[r2SCAN] cubic zinc telluride [F-43m, no. 216], cleavage along the (100) plane, with a stepped cut in a cell of 6.12 × 6.12 Å (remark: not checked against measurements; the clean faces are a reconstruction, which may need heat to form; may depend on the slab's thickness): work of cleavage into two relaxed surfaces with the energetically most favourable structure found at the r2SCAN level = 0.912 J/m2
[r2SCAN+rVV10] borosilicate glass (BSG) with 4 B atoms per 15 Si atoms (Si30B8O72 cell), reaction B-O + H2 → B-H + H-O of one molecule with one B-O bond, at one 1.37 Å bond picked for a low transition state, with the attacked B bonded to 3 O, and the leaving O to 1 B and 1 Si at an angle of 124° to the bond, at the transition state (remark: the glass is a bond-switching model): Bader charge on the attacked B atom = 2.37 e, AIM charge on the departing oxygen atom = -1.50 e, QTAIM charge of the molecule's attacking H atom = -0.51 e, AIM charge on the hydrogen atom being transferred = 0.48 e
[r2SCAN ΔSCF on r2SCAN+rVV10 geometries] bare Co(0001) slab, Si atom (bonded to 2 H and 2 I) of intact adsorbed SiH2I2, coverage 1.19 per nm² (remark: its lab check passed, but had no case like this; at best metastable, as a reacted form is lower): BE(Si 2p3/2) relative to the Fermi edge with single-line experimental calibration = 100.69 eV
[harmonic transition-state theory on r2SCAN+rVV10//rev-vdW-DF2] reaction Ni(EtCp)2* → Ni(cyclo[C(CHCH3)CHCHCHCH])(EtCp)* + H* on Al/Ni-terminated NiAl(110) (remark: the same calculation in rev-vdW-DF2 missed its lab check on barriers; an adsorbate's ring lies on the surface, and has nearly left its metal): log10 of the reverse rate coefficient in s⁻¹ per surface site at 300 °C, for unit coverages of the reacting species = 0.6
[HSE06 ΔSCF on r2SCAN+rVV10 geometries] clean Cu2O(111), surface Cu atom (bonded to O, and to N of the adsorbate; 0.3 Å below the adsorbate-free surface's top heavy atom) beside reacted SiH2(NHtBu)2 (split into C8H21N2Si (on Cu and O) and OH (with O from the slab, with no bond to the surface)), coverage 0.81 per nm² (remark: its lab check passed, but had no case like this; another termination may be more stable; the surface is metastable, as it has a lower form; includes a rearrangement of the slab; its calibration, in a metal, may not carry over; other products may be lower; less sure for a transition metal in a compound): Cu 2p3/2 core-level binding energy (CLBE, from the surface's pre-adsorption vacuum level, aligned to one measured peak) = 937.79 eV
[PBEsol ΔSCF on r2SCAN+rVV10 geometries] bare wurtzite ZnO(10-10) surface, surface O atom (bonded to 2 Zn, and to Al of the adsorbate; 0.1 Å above the adsorbate-free surface's top heavy atom) beside the adsorbed product of the step AlMe2* → AlMe* + Me* (earlier: AlMe3 monomer dissociates at its bond to Me), coverage 0.75 per nm² (remark: its lab check passed, but had no case like this; the product may have lower forms): O 1s core-level binding energy (CLBE, from the surface's pre-adsorption vacuum level, aligned to one measured peak) = 535.39 eV, XPS chemical shift of O 1s from the substrate component = -0.22 eV
[PBEsol ΔSCF on r2SCAN+rVV10 geometries] bare, distorted (100) surface of cubic TaN, C atom (bonded to H, 2 C and Mg; one of 4 alike) of intact adsorbed MgCp2, coverage 0.65 per nm² (remark: not checked against measurements; the thin slab distorts; the surface is metastable, as it has a lower form; partly dissociated, with a bond stretched by over 18%; the slab is probably too thin, so it may be 0.4 eV off): core-level C 1s binding-energy shift (relative to C bonded to H, 2 C and Mg in gaseous MgCp2, after adding the adsorbate-free surface's work function) = -1.42 eV
[ωB97M-V//ωB97X-D3(BJ)] reactant complex of the gas-phase abstraction W((CH3)3CN)2(N(CH3)2)2 + H → W(CH3C(CH2)(CH3)N)((CH3)3CN)(N(CH3)2)2 + H2, doublet (remark: not checked against measurements): enthalpy at 298 K with respect to the infinitely separated reactants = -42.1 kJ/mol
[PBEsol] Hf0.5Zr0.5O2 (polar orthorhombic, No. 29) doped with La on 6.25% of cation sites and H on 3.12% of anion sites, stress-free, one quasi-random Hf15Zr15La2O62H2 cell: mean static relative permittivity at constant strain = 24.5, long-axis (a) static dielectric constant, strain-clamped = 21.4, b-axis static k value at fixed strain = 26.3, ε33^S (static, polar axis c) = 25.7
[B3LYP-D4/C-PCM] first intermediate in the aqueous cleavage of the Ge-O bond of Ge(OH)F2-OSiH3 (a cluster model of SiGe's oxide) by HCl, 3 further explicit waters, etchant at 1 mol/L, its parts already together, associative path; at this point: adduct: germanium–oxygen separation along the bond to the leaving group = 1.798 Å, Ge-Cl bond length (entering group) = 2.192 Å, angle between the newly formed bond and the leaving-group bond = 119 degrees
[DD-PBE0 on HSE06 geometries] anatase TiO2 [I41/amd], F on O's site next to Y on Ti's site, charge +1, spin 1/2, about C2v symmetry, nucleus: Y with 5 O at 2.14 to 2.33 Å and 1 F at 2.22 Å, part of the defect, 2.33 Å from the atom with the most spin (remark: a lower, rearranged state exists; the isotropic part lacks core polarization): A_iso(⁸⁹Y) = 4.79 MHz, anisotropic ⁸⁹Y hyperfine parameter b (A∥ = a + 2b) = -0.44 MHz
[r2SCAN+rVV10 on r2SCAN geometries] an extra Ti atom in amorphous Si4O5N2, charge +3, Fermi level at mid-gap, mean over cells' lowest sites (remark: not checked against measurements; a learned potential made the glass): solution energy relative to bulk Ti = 3.43 eV, solution energy referenced to the isolated Ti atom = -1.45 eV
[PBEsol with a finer k-mesh on r2SCAN+rVV10 geometries] polar Pca2_1 Hf0.5Zr0.5O2(001) slab between the Ti faces of two TiN(111) electrodes shorted together, 8 cation planes thick, ordered alloy, rock-salt TiN strained to fit the film, abrupt single-domain model, polarization counted from cubic fluorite, polarized from bottom to top, with one O vacancy between cation planes 5 and 6 from the bottom, on a site that is threefold in the bulk, one per 79 Å², neutral cell (remark: not checked against measurements; the film became distorted at an interface): vacancy formation energy E_f (O2 reference at 0 K, no correction) = 6.24 eV
[r2SCAN] Hf0.5Zr0.5O2 (polar orthorhombic, No. 29) doped with Al on 6.25% of cation sites and F on 3.12% of anion sites, stress-free, one quasi-random Hf15Zr15Al2O62F2 cell (remark: not checked against measurements): mean electronic dielectric constant = 4.71
[r2SCAN+rVV10] (010)-oriented YF3 surface, ligand transfer F* + BCl3 → Cl* + BFCl2, which hands Cl to a top Y atom (originally bonded to 8 F), 1.66 nm² cell (remark: this method missed its lab check on barriers; a lower path may exist; a more strongly bound state lies off this path; the saddle may be that of another motion): maximum energy climb along the path through desorption, from any state to a later one = 0.49 eV
[HSE06 at r2SCAN's lattice] m-zirconium oxide, defect pair of substitutional nitrogen on the oxygen site and substitutional germanium on the zirconium site (N_O–Ge_Zr), charge +4, at a 3-fold site of O, C1 symmetry, local vibrational mode: the 2nd highest of 2, mainly a stretch of O-N (remark: its lab check passed, but had no case like this): harmonic vibrational frequency = 1138 cm^-1
[r2SCAN ΔSCF on r2SCAN+rVV10 geometries] bare Mo(110), F atom (bonded to 3 Mo of the surface; one of 2 alike) of reacted hexafluorobutadiene (split into C4F4 (on Mo) and 2 × F (on Mo)), coverage 0.89 per nm² (remark: not checked against measurements; other products may be lower): core-level F 1s binding-energy shift (relative to F bonded to C in gaseous C4F6, a weighted mean over 6 such atoms, after adding the adsorbate-free surface's work function) = -5.03 eV, initial-state part of the F 1s shift (relative to F bonded to C in gaseous C4F6, a weighted mean over 6 such atoms, after adding the adsorbate-free surface's work function) = -1.11 eV, final-state (screening) part of the F 1s shift (relative to F bonded to C in gaseous C4F6, a weighted mean over 6 such atoms, after adding the adsorbate-free surface's work function) = -3.92 eV
[r2SCAN] monoclinic hafnium dioxide, interstitial tungsten atom (W_i), net spin 0 μB at charge +6 and 1 μB at charge +5 (remark: an unsure charge correction; such energies were too low in their lab check): classical (Franck-Condon) emission energy for radiative electron capture at charge +6 = 3.34 eV
[HSE06] CuAu-I ordered GaInAs2 [P-4m2, no. 115], substitutional silver on the gallium site (Ag_Ga), an ordered alloy, in its lowest form at each charge (remark: not checked against measurements): minimum principal component of the elastic dipole tensor, charge state -1, Fermi level at the valence band maximum (positive for expansion) = 0.4 eV, P2 (principal elastic dipole components ordered P1 ≤ P2 ≤ P3, positive = expansive), q = -1, EF = E_VBM = 3.1 eV, largest principal value of the elastic dipole tensor in charge state -1 with the Fermi level at the VBM (positive for lattice expansion) = 3.1 eV
[LAK on r2SCAN geometries] non-crystalline In–Ga–Zn oxide with [In]:[Ga]:[Zn] = 2:3:1, H atom (neighbours Ga at 1.53 Å (which has 3 O); nearest O at 2.55 and 2.57 Å) at interstitial H (charge -1; as H on metal; nearest metals Ga at 1.5 Å, Ga at 2.4 Å, Ga at 2.8 Å, Ga at 3.1 Å and Ga at 3.3 Å) (remark: such values missed their lab check, which had only other elements; a learned potential made the glass; usually not the lowest form at this charge; includes a lasting rearrangement of the glass): C_Q(²H) = 0.087 MHz, quadrupolar asymmetry parameter ηQ = 0.11
[HSE06-D3(BJ)//r2SCAN+rVV10] hydroxylated β-Ga2O3(010) surface (5.8 terminal OH nm⁻², 5.8 bridging OH nm⁻²), reaction OH* + H2O2 → OOH* + H2O (surface group's replacement), 1.37 nm² cell (remark: not checked against measurements; the path ends above the lowest product, and the step's own rise may be far lower): overall barrier height, largest energy difference between any state and a later, higher one, counting desorption = 1.34 eV
[r2SCAN+rVV10] anatase TiO2 with 1 Zn for Ti and 2 Sb for Ti in 16 formula units, lowest arrangement found, stress-free, space group C2, the ideal anatase cell's axes a ≤ b (remark: this method missed its lab check): polar soft-mode frequency ωSM along a = 255 cm^-1, wavenumber of the soft transverse optical phonon polarised along b = 255 cm^-1, soft phonon frequency for polarization along c = 317 cm^-1, a-axis soft-mode contribution normalized to the a-axis ionic dielectric constant = 0.21, fractional soft-mode contribution to ε_ion along b = 0.21, soft-mode fraction of the ionic dielectric tensor component ε_ion,cc = 0.13
[optB88-vdW//rev-vdW-DF2] SiH3SiH2SiH2 adsorbed on Si-terminated NbSi2(10-12) precovered with 7.8 CH3O per nm², 1.53 nm² cell (remark: the same calculation in rev-vdW-DF2 missed its lab check on clean surfaces; the surface itself rearranges; the layer rearranges into a higher form than its reference, and a lower one may exist; an adsorbed state may be short-lived): coverage-induced change in adsorption energy from the clean surface (positive if weaker) = 1.75 eV
[harmonic transition-state theory on r2SCAN+rVV10//rev-vdW-DF2] decomposition of surface-bound CH3CH2OH to surface-bound CH2CH2OH and H on Rh(111) with 3.0 coadsorbed PF3 per nm², 1.01 nm² cell (remark: the same calculation in rev-vdW-DF2 missed its lab check on clean surfaces' barriers; the slab's lower magnetic state isn't used): 200 °C forward rate constant, log10(k/s⁻¹) = 7.4, 300 °C forward rate constant, log10(k/s⁻¹) = 8.2, 400 °C forward rate constant, log10(k/s⁻¹) = 8.8, log10 of the reverse rate coefficient in s⁻¹ per surface site at 300 °C, for unit coverages of the reacting species = 7.1
[HSE06] silicon interstitial close to the SiO2/Si3N4 interface, 6.6 Å into the amorphous Si3N4 from interface 2, bonded to 4 N at charge +4, bonded to 1 H + 2 N + 1 Si at charge -2 (remark: one site in one model; its rebonding leaves an atom further out short of a bond; the defect moves or rebonds away from this site): intrinsic atomic orbital charge, Si atom, q = +1 = 1.51 e, maximum on-site spin moment from Hirshfeld partitioning, on Si, charge state +1 = 0.57 μB
[r2SCAN] beta-Si3N4 [P63/m], C on Si's site next to a vacancy of N, on the N site with 3 Si neighbours at a mean 1.73 Å, net spin 0 μB at charge +3 and 1 μB at charge +2 (remark: one charge is never the lowest (negative U)): configuration coordinate displacement ΔQ for the +3/+2 transition = 4.13 amu^½ Å, largest shift in atomic position between the relaxed +3 and +2 charge states = 0.53 Å
[PBE0-D3(BJ) on r2SCAN+rVV10 geometries] vitreous CaMgSi2O6, reaction Ca-O + H2 → Ca-H + H-O of one molecule with one Ca-O bond, at one 2.36 Å bond picked as typical, with the attacked Ca bonded to 6 O, and the leaving O to 1 Si, 1 Mg and 1 Ca at angles of 104° and 129° to the bond (remark: a learned potential made the glass): theoretical band gap at Γ of the host cell before the molecule is added = 6.39 eV, theoretical HOMO–LUMO gap of the reactant-complex cell at Γ = 6.47 eV
[ωB97M-V/C-PCM//B3LYP-D4] Ge–N bond scission in GeF3-NH2 (oxidized Ge nitride surface cluster) by aqueous H2O2 with retention of the O–O bond, 3 further explicit waters, etchant at 1 mol/L, associative path (remark: this method missed its lab check; no saddle was found, so a constrained structure stands in for it): ΔG of TS1 for Ge-O bond formation at 25 °C with respect to the separate reactants = 32.9 kJ/mol
[HSE06 on r2SCAN geometries] amorphous In-Ga-Zn oxide (In:Ga:Zn = 1:4:1), O atom (bonded to 1 In and 2 Ga at 1.82 to 2.10 Å), defect-free, quenched sample 6 (remark: such values missed their lab check; a learned potential made the glass): C_Q(¹⁷O) = 5.84 MHz
[optB88-vdW//rev-vdW-DF2] atomic H adsorbed on Ir(211) precovered with 1.6 hfac per nm², 1.82 nm² cell, hfac: hexafluoroacetylacetonate (remark: the same calculation in rev-vdW-DF2 missed its lab check on clean surfaces; the clean surface's cell may differ in width): coverage-induced change in adsorption energy from the clean surface (positive if weaker) = 0.03 eV
[r2SCAN+rVV10] 4H-SiC(000-1) with a full monolayer of hydrogen atop the surface carbon atoms, O atom (in HO2; bonded to H and O) of reacted O2 (turned into HO2 (with H from the slab, on C)), coverage 1.02 per nm² (remark: other products may be lower): O-H bond distance = 0.97 Å, length of the O–O bond = 1.51 Å, z coordinate relative to the highest non-hydrogen atom of the slab without adsorbate = 2.2 Å
[harmonic transition-state theory on RPBE//rev-vdW-DF2] Si2H6* dissociation into SiH3SiH2* and H* on Si-terminated CoSi2(111) with 5.4 preadsorbed Co atoms per nm², 1.12 nm² cell (remark: no saddle was found on the path; may be too fast, as any rise to the separated fragments isn't counted; a reactant or product has no intact minimum): log10 of the reverse rate coefficient in s⁻¹ per surface site at 300 °C, for unit coverages of the reacting species = 8.0